DFT results

Within PBE0-D3(BJ)/SMD//B3LYP-D4, H₂O₂-induced Ge–Ge bond oxidation in a GeH(GeH₃)₂-GeH₃ cluster modeling elemental Ge under aqueous conditions (3 additional explicit water molecules, 1 M etchant, single-step oxidation) (remark: this method missed its lab check; another saddle is lower in this method; ωB97M-V's barriers for Ge and SiGe are far above those from measured etch rates) is found to have an effective activation Gibbs energy at 25 °C (maximum rise above the lowest preceding minimum, reactants included) of 167.7 kJ mol⁻¹ and a base-10 logarithm of the per-bond Eyring rate in s⁻¹ at 25 °C and an etchant concentration of 1 mol L⁻¹ of -16.6.
H₃PO₄ attack on a Si(OH)₃-OSi(OH)₃ cluster representing SiO₂ with Si–O bond rupture in aqueous medium (1 supplementary explicit water, [etchant] 1 mol/L, associative route offered as an alternative to the lowest one found) was studied in r²SCAN-D4/SMD//B3LYP-D4 (remark: this method missed its lab check), where its effective activation Gibbs energy at 25 °C (maximum rise above the lowest preceding minimum, reactants included) equals 78.1 kJ mol⁻¹.
Within PBE0-D3(BJ)/SMD//B3LYP-D4, the aqueous oxidation of the Si-Ge bond of SiH3-GeH3 (a cluster model of SiGe) by H2O2 with NH3 (3 further explicit waters, etchant at 1 mol/L, its parts already together, multistep oxidation) (remark: this method missed its lab check; ωB97M-V's barriers for Ge and SiGe are far above those from measured etch rates) is found to have an effective activation Gibbs energy at 25 °C (maximum rise above the lowest preceding minimum, reactants included) of 73.8 kJ mol⁻¹ and a log10 of the reaction rate per bond in 1/s from the Eyring equation at 25 °C with the preassociated etchant complex at 1 M of -0.1.
Within PBE0-D3(BJ)/SMD//B3LYP-D4, OH⁻-mediated Si–N bond breaking in the Si(OH)₃-NHSiH₃ cluster model of silicon nitride in water (4 additional explicit waters, etchant concentration 1 mol/L, associative mechanism, alternative to the lowest-energy path located) (remark: this method missed its lab check; ωB97M-V's Si-N barriers are far below those from measured etch rates) is found to have an effective activation Gibbs energy at 25 °C (maximum rise above the lowest preceding minimum, reactants included) of 68.7 kJ mol⁻¹.
the aqueous oxidation of the Si-Si bond of Si(OH)3-Si(OH)3 (a cluster model of silicon) by peracetic acid (extra explicit H2O: 3, etchant: 1 mol/L, reaction type: multistep oxidation) was studied in r²SCAN-D4/SMD//B3LYP-D4 (remark: this method missed its lab check), where its effective activation Gibbs energy at 25 °C (maximum rise above the lowest preceding minimum, reactants included) equals 72.1 kJ mol⁻¹ and its base-10 logarithm of the per-bond Eyring rate in s⁻¹ at 25 °C and an etchant concentration of 1 mol L⁻¹ equals 0.2.
Within PBE0-D3(BJ)/SMD//B3LYP-D4, the aqueous cleavage of the Zn-O bond of Zn(OH)(H2O)2-OZn(OH)(H2O)2 (a cluster model of an oxide of In, Ga, Zn or Sn, such as IGZO or ITO) by acid hydrolysis with H3O⁺ (extra explicit H2O: 3, etchant: 1 mol/L, reaction type: hydrolysis) (remark: this method missed its lab check; the metal has fewer neighbors than in many solids, so may react far more easily than its film; the metal may hold too few waters; ωB97M-V's barriers on metals are below measured ones; forms with a further bridge, which can be much lower, were left out) is found to have an effective activation Gibbs energy at 25 °C (maximum rise above the lowest preceding minimum, reactants included) of 36.3 kJ mol⁻¹ and a base-10 logarithm of the per-bond Eyring rate in s⁻¹ at 25 °C and an etchant concentration of 1 mol L⁻¹ of 6.4.
Within LC-ωPBE-D3(BJ)/SMD//B3LYP-D4, Si-Si bond cleavage in SiF₃-SiH₂F (a cluster model of silicon) by F⁻ in aqueous solution (extra explicit waters: 3, etchant: 1 M, mechanism: associative) (remark: this method missed its lab check; rough, as its top isn't a saddle) is found to have an effective activation Gibbs energy at 25 °C (maximum rise above the lowest preceding minimum, reactants included) of 94.5 kJ mol⁻¹ and a base-10 logarithm of the per-bond Eyring rate in s⁻¹ at 25 °C and an etchant concentration of 1 mol L⁻¹ of -3.8.
Within PBE0-D3(BJ)/SMD//B3LYP-D4, the aqueous ScCl₂(H₂O)-OSc(OH)₂(H₂O) + HF₂⁻ reaction (Sc–O cleavage, Sc₂O₃ cluster model) (extra explicit H2O: 3, etchant: 1 mol/L, path: alternative to lowest found, mechanism: metal binds incoming group first) (remark: this method missed its lab check; the metal has fewer neighbors than in many solids, so may react far more easily than its film; the metal may hold too few waters; ωB97M-V's barriers on metals are below measured ones; forms with a further bridge, which can be much lower, were left out) is found to have an effective activation Gibbs energy at 25 °C (maximum rise above the lowest preceding minimum, reactants included) of 46.3 kJ mol⁻¹.
the oxidation of Si(OSiH₃)(OH)₂-CH₃ (a cluster model of low-k organosilicate glass, OSG) at the Si-C bond by H₂O₂ in the presence of F⁻ in water (3 more explicit waters, c(etchant) = 1 mol/L, etchant preassembled, oxidation in multiple steps) was studied in PBE0-D3(BJ)/SMD//B3LYP-D4 (remark: this method missed its lab check), where its effective activation Gibbs energy at 25 °C (maximum rise above the lowest preceding minimum, reactants included) equals 142.2 kJ mol⁻¹ and its log10 of the reaction rate per bond in 1/s from the Eyring equation at 25 °C with the preassociated etchant complex at 1 M equals -12.1.
HF₂⁻-mediated Si–N bond breaking in the Si(NHSiH₃)F₂-NHSiH₃ cluster model of silicon nitride in water (3 additional explicit waters, etchant concentration 1 mol/L, associative mechanism, alternative to the lowest-energy path located) was studied in r²SCAN-D4/SMD//B3LYP-D4 (remark: this method missed its lab check; ωB97M-V's Si-N barriers are far below those from measured etch rates), where its effective activation Gibbs energy at 25 °C (maximum rise above the lowest preceding minimum, reactants included) equals 26.2 kJ mol⁻¹.
Within ωB97M-V/SMD//B3LYP-D4, the aqueous SiH₂(GeH₃)-GeH₃ + OH⁻ reaction (Si–Ge cleavage, SiGe cluster model) (4 additional explicit waters, etchant concentration 1 mol/L, direct mechanism with no adduct formation, alternative to the lowest-energy path located) (remark: this method missed its lab check; ωB97M-V's barriers for Ge and SiGe are far above those from measured etch rates) is found to have an effective activation Gibbs energy at 25 °C (maximum rise above the lowest preceding minimum, reactants included) of 56.6 kJ mol⁻¹.
Within LC-ωPBE-D3(BJ)/SMD//B3LYP-D4, the aqueous cleavage of the Si-O bond of Si(OH)3-OPO(OH)2 (a cluster model of phosphosilicate glass) by water (helped by NH3) (3 further explicit waters, etchant at 1 mol/L, an alternative to the lowest path found, associative path) (remark: this method missed its lab check) is found to have an effective activation Gibbs energy at 25 °C (maximum rise above the lowest preceding minimum, reactants included) of 50.2 kJ mol⁻¹.
Within ωB97M-V/SMD//B3LYP-D4, the aqueous cleavage of the Si-O bond of Si(OH)3-OC2H5 (a cluster model of deposited SiO2) by water (helped by H3PO4) (extra explicit waters: 3, etchant: 1 M, mechanism: associative) (remark: this method missed its lab check) is found to have an effective activation Gibbs energy at 25 °C (maximum rise above the lowest preceding minimum, reactants included) of 66.3 kJ mol⁻¹, a base-10 logarithm of the per-bond Eyring rate in s⁻¹ at 25 °C and an etchant concentration of 1 mol L⁻¹ of 1.2 and a decimal logarithm of the second-order Eyring rate coefficient per bond in dm³ mol⁻¹ s⁻¹ at 25 °C and infinite dilution of 1.2.
the aqueous oxidation of the Ge-Si bond of Ge(OH)3-SiH3 (a cluster model of SiGe) by H2O2 with NH3 (3 further explicit waters, etchant at 1 mol/L, its parts already together, multistep oxidation) was studied in ωB97M-V/C-PCM//B3LYP-D4 (remark: this method missed its lab check; ωB97M-V's barriers for Ge and SiGe are far above those from measured etch rates), where its effective activation Gibbs energy at 25 °C (maximum rise above the lowest preceding minimum, reactants included) equals 66.2 kJ mol⁻¹ and its log10 of the reaction rate per bond in 1/s from the Eyring equation at 25 °C with the preassociated etchant complex at 1 M equals 1.2.
Within LC-ωPBE-D3(BJ)/SMD//B3LYP-D4, Si-N bond scission by aqueous HF in Si(NH₂)₃-NH₂ (a model cluster for Si3N4) (1 supplementary explicit water, [etchant] 1 mol/L, associative route offered as an alternative to the lowest one found) (remark: this method missed its lab check; ωB97M-V's Si-N barriers are far below those from measured etch rates) is found to have an effective activation Gibbs energy at 25 °C (maximum rise above the lowest preceding minimum, reactants included) of 21.5 kJ mol⁻¹.
the aqueous cleavage of the Si-O bond of Si(OSiH3)2(OH)-OH (a cluster model of SiO2) by HF2⁻ with NH4⁺ (3 further explicit waters, etchant at 1 mol/L, its parts already together, associative path) was studied in LC-ωPBE-D3(BJ)/SMD//B3LYP-D4 (remark: this method missed its lab check), where its effective activation Gibbs energy at 25 °C (maximum rise above the lowest preceding minimum, reactants included) equals 58.6 kJ mol⁻¹ and its log10 of the reaction rate per bond in 1/s from the Eyring equation at 25 °C with the preassociated etchant complex at 1 M equals 2.5.
Si-C scission in SiF₃-CH₂NH₂ by H₃O⁺-mediated hydrolysis in water, modelling a low-k film before or after plasma exposure (3 additional explicit waters, etchant concentration 1 mol/L, associative mechanism, alternative to the lowest-energy path located) was studied in ωB97M-V/SMD//B3LYP-D4 (remark: this method missed its lab check), where its effective activation Gibbs energy at 25 °C (maximum rise above the lowest preceding minimum, reactants included) equals 130.7 kJ mol⁻¹.
Within ωB97M-V/SMD//B3LYP-D4, HF attack on a Si(OH)₂F-OSi(OH)₃ cluster representing SiO₂ with Si–O bond rupture in aqueous medium (1 M etchant, no further explicit water, associative pathway, an alternative to the lowest one found) (remark: this method missed its lab check) is found to have an effective activation Gibbs energy at 25 °C (maximum rise above the lowest preceding minimum, reactants included) of 102.2 kJ mol⁻¹.
OH⁻-mediated Si–N bond breaking in the Si(OH)₃-NHSiF₃ cluster model of silicon nitride in water (extra explicit waters: 3, etchant: 1 M, mechanism: associative) was studied in ωB97M-V/SMD//B3LYP-D4 (remark: this method missed its lab check; ωB97M-V's Si-N barriers are far below those from measured etch rates), where its effective activation Gibbs energy at 25 °C (maximum rise above the lowest preceding minimum, reactants included) equals 58.7 kJ mol⁻¹, its base-10 logarithm of the per-bond Eyring rate in s⁻¹ at 25 °C and an etchant concentration of 1 mol L⁻¹ equals 2.5 and its decimal logarithm of the second-order Eyring rate coefficient per bond in dm³ mol⁻¹ s⁻¹ at 25 °C and infinite dilution equals 6.5.
the aqueous cleavage of the Ti-O bond of TiF3-OSi(OH)3 (a cluster model of a silicate of Ti) by HF with H3O⁺ (3 further explicit waters, etchant at 1 mol/L, its parts already together, a path on which the metal first binds the new group) was studied in PBE0-D3(BJ)/SMD//B3LYP-D4 (remark: this method missed its lab check; the metal has fewer neighbors than in many solids, so may react far more easily than its film; the metal may hold too few waters; ωB97M-V's barriers on metals are below measured ones; forms with a further bridge, which can be much lower, were left out), where its effective activation Gibbs energy at 25 °C (maximum rise above the lowest preceding minimum, reactants included) equals 28.0 kJ mol⁻¹ and its log10 of the reaction rate per bond in 1/s from the Eyring equation at 25 °C with the preassociated etchant complex at 1 M equals 7.9.
Within ωB97M-V/SMD//B3LYP-D4, the aqueous cleavage of the Hf-O bond of Hf(OH)3-OY(OH)2(H2O) (a cluster model of doped or mixed HfO2) by H2O2 (keeping its O-O bond) (3 further explicit waters, etchant at 1 mol/L, an alternative to the lowest path found, a path on which the metal first binds the new group) (remark: this method missed its lab check; the metal has fewer neighbors than in many solids, so may react far more easily than its film; the metal may hold too few waters; ωB97M-V's barriers on metals are below measured ones; forms with a further bridge, which can be much lower, were left out) is found to have an effective activation Gibbs energy at 25 °C (maximum rise above the lowest preceding minimum, reactants included) of 66.5 kJ mol⁻¹.
Within r²SCAN-D4/SMD//B3LYP-D4, Si–Si bond oxidation in SiF₃-SiH₂SiH₃ (Si cluster model) by aqueous HO₂⁻ (extra explicit H2O: 3, etchant: 1 mol/L, path: alternative to lowest found, mechanism: multistep oxidation) (remark: this method missed its lab check; rough, as a constrained structure stands in for a saddle) is found to have an effective activation Gibbs energy at 25 °C (maximum rise above the lowest preceding minimum, reactants included) of 21.3 kJ mol⁻¹.
GeH₂(SiH₃)–SiH₃ + H2O (aqueous Ge–Si cleavage, SiGe cluster model) (neat H₂O, direct path not via an adduct, 4 added explicit H₂O) was studied in r²SCAN-D4/SMD//B3LYP-D4 (remark: this method missed its lab check; a structure keeps a stray imaginary mode; ωB97M-V's barriers for Ge and SiGe are far above those from measured etch rates), where its effective activation Gibbs energy at 25 °C (maximum rise above the lowest preceding minimum, reactants included) equals 199.5 kJ mol⁻¹ and its log10 of the Eyring rate constant per bond (s⁻¹) in pure water at 25 °C equals -22.2.
the aqueous cleavage of the Si-Cl bond of Si(SiH3)3-Cl (a cluster model of silicon after a halogen's etch) by HF2⁻ (2 further explicit waters, etchant at 1 mol/L, associative path) was studied in r²SCAN-D4/SMD//B3LYP-D4 (remark: this method missed its lab check; rough, as its top isn't a saddle), where its effective activation Gibbs energy at 25 °C (maximum rise above the lowest preceding minimum, reactants included) equals 21.0 kJ mol⁻¹ and its base-10 logarithm of the per-bond Eyring rate in s⁻¹ at 25 °C and an etchant concentration of 1 mol L⁻¹ equals 9.1.
the aqueous oxidation of the Si-H bond of SiH2(CH3)-H (a cluster model of hydrogen-rich SiC or SiCO) by H2O2 (3 further explicit waters, etchant at 1 mol/L, an alternative to the lowest path found, multistep oxidation) was studied in ωB97M-V/C-PCM//B3LYP-D4 (remark: this method missed its lab check), where its effective activation Gibbs energy at 25 °C (maximum rise above the lowest preceding minimum, reactants included) equals 149.3 kJ mol⁻¹.
acid hydrolysis of the Si–N bond in the silicon nitride cluster model SiF₃-NHSiF₃ by H₃O⁺ in aqueous solution (extra explicit waters: 3, etchant: 1 M, mechanism: associative) was studied in r²SCAN-D4/SMD//B3LYP-D4 (remark: this method missed its lab check; probably too high, as the hydronium must stay beside the bond; ωB97M-V's Si-N barriers are far below those from measured etch rates), where its effective activation Gibbs energy at 25 °C (maximum rise above the lowest preceding minimum, reactants included) equals 41.6 kJ mol⁻¹ and its base-10 logarithm of the per-bond Eyring rate in s⁻¹ at 25 °C and an etchant concentration of 1 mol L⁻¹ equals 5.5.
Within PBE0-D3(BJ)/SMD//B3LYP-D4, the aqueous cleavage of the Si-O bond of Si-OH at a corner of the cube Si8O12, whose other corners bear H (a cluster model of SiO2) by H3PO4 (extra explicit waters: 3, etchant: 1 M, mechanism: associative) (remark: this method missed its lab check; a structure keeps a stray imaginary mode; the vibrations don't confirm a saddle) is found to have an effective activation Gibbs energy at 25 °C (maximum rise above the lowest preceding minimum, reactants included) of 74.8 kJ mol⁻¹ and a base-10 logarithm of the per-bond Eyring rate in s⁻¹ at 25 °C and an etchant concentration of 1 mol L⁻¹ of -0.3.
Within ωB97M-V/C-PCM//B3LYP-D4, the aqueous cleavage of the Si-O bond of SiF3-OH by H3PO4 with H3O⁺ (3 further explicit waters, etchant at 1 mol/L, its parts already together, associative path) (remark: this method missed its lab check) is found to have an effective activation Gibbs energy at 25 °C (maximum rise above the lowest preceding minimum, reactants included) of 75.3 kJ mol⁻¹ and a log10 of the reaction rate per bond in 1/s from the Eyring equation at 25 °C with the preassociated etchant complex at 1 M of -0.4.
Within PBE0-D3(BJ)/SMD//B3LYP-D4, silicon–oxygen bond rupture by the combined action of HF and HCl in water for the Si(CH₃)₂(OH)–OSi(OH)₃ cluster representing a low-k organosilicate (3 extra explicit H2O, [preassociated etchant] = 1 M, associative mechanism) (remark: this method missed its lab check) is found to have an effective activation Gibbs energy at 25 °C (maximum rise above the lowest preceding minimum, reactants included) of 61.6 kJ mol⁻¹ and a log10 of the reaction rate per bond in 1/s from the Eyring equation at 25 °C with the preassociated etchant complex at 1 M of 2.0.
the aqueous cleavage of the Si-O bond of SiH-O at a corner of the cage Si4O6, whose other corners bear H (a cluster model of hydrogen silsesquioxane) by F⁻ (extra explicit waters: 3, etchant: 1 M, mechanism: associative) was studied in ωB97M-V/SMD//B3LYP-D4 (remark: this method missed its lab check; rough, as its top isn't a saddle), where its effective activation Gibbs energy at 25 °C (maximum rise above the lowest preceding minimum, reactants included) equals 38.7 kJ mol⁻¹, its base-10 logarithm of the per-bond Eyring rate in s⁻¹ at 25 °C and an etchant concentration of 1 mol L⁻¹ equals 6.0 and its decimal logarithm of the second-order Eyring rate coefficient per bond in dm³ mol⁻¹ s⁻¹ at 25 °C and infinite dilution equals 6.0.
the aqueous cleavage of the Ge-H bond of GeH2(GeH3)-H (a cluster model of germanium) by HF2⁻ with NH4⁺ (3 further explicit waters, etchant at 1 mol/L, its parts already together, direct path with no adduct) was studied in PBE0-D3(BJ)/SMD//B3LYP-D4 (remark: this method missed its lab check; ωB97M-V's barriers for Ge and SiGe are far above those from measured etch rates), where its effective activation Gibbs energy at 25 °C (maximum rise above the lowest preceding minimum, reactants included) equals 123.6 kJ mol⁻¹ and its log10 of the reaction rate per bond in 1/s from the Eyring equation at 25 °C with the preassociated etchant complex at 1 M equals -8.9.
Within LC-ωPBE-D3(BJ)/SMD//B3LYP-D4, Si-Si bond cleavage in SiH₂(SiH₃)-SiH₃ (a cluster model of silicon) by HF in aqueous solution (1 M etchant, +4 explicit H2O, direct reaction, no adduct formed) (remark: this method missed its lab check) is found to have an effective activation Gibbs energy at 25 °C (maximum rise above the lowest preceding minimum, reactants included) of 120.9 kJ mol⁻¹ and a base-10 logarithm of the per-bond Eyring rate in s⁻¹ at 25 °C and an etchant concentration of 1 mol L⁻¹ of -8.4.